{"compound": "clean (010)-oriented NiSi surface (Pnma convention, b shorter than a and c)", "system": "C atom (bonded to 3 H and Si; one of 6 alike) of intact adsorbed SiMe3(NHSiMe3), surface coverage 0.44 nm⁻²", "method": "RPBE ΔSCF on r²SCAN+rVV10 geometries", "remark": "its lab check passed, but had no case like this; the thin slab distorts; the surface is metastable, as it has a lower form; at best metastable, as a reacted form is lower", "C 1s binding energy (referenced to the Fermi level, calibrated to one measured line) [eV]": 284.11}
{"compound": "bare β-Si3N4(0001)", "system": "C atom (bonded to H and 2 C, and to Si of the surface) of intact adsorbed HfCp(NMe2)3, coverage 0.67 per nm²", "method": "PBEsol ΔSCF on r²SCAN+rVV10 geometries", "remark": "its lab check passed, but had no case like this; the surface is metastable, as it has a lower form; partly dissociated, with a bond stretched by over 18%; at best metastable, as a reacted form is lower", "BE(C 1s) relative to E_vac of the surface prior to adsorption (single-line experimental calibration) [eV]": 290.03}
{"compound": "bare Mo(110)", "system": "C atom (bonded to 2 H, N and C; C-N 1.47 Å, C-C 1.52 Å; one of 5 alike) of intact adsorbed Hf(NEt2)4, coverage 0.65 per nm²", "method": "RPBE ΔSCF on r²SCAN+rVV10 geometries", "remark": "its lab check passed, but had no case like this", "C 1s binding energy (referenced to the Fermi level, calibrated to one measured line) [eV]": 285.63}
{"compound": "GaN(10-10) with one NH2 on each surface Ga atom and one H on each surface N atom", "system": "C atom (in C5H7O2, which has no bond to the surface; bonded to 3 H and C; one of 2 alike) of reacted acetylacetone (enol) (split into C5H7O2 (with no bond to the surface) and H (on N)), surface coverage 1.01 nm⁻²", "method": "HSE06 ΔSCF on r²SCAN+rVV10 geometries", "remark": "its lab check passed, but had no case like this; other products may be lower", "BE(C 1s) relative to E_vac of the surface prior to adsorption (single-line experimental calibration) [eV]": 289.41}